Fe4HfSc [F-43m, no. 216], neutral missing Fe atom, 24-atom cell by PBEsol -> mean outward shift of the defect site's first shell of neighbours -0.006 Å, largest shift of a host atom 0.041 Å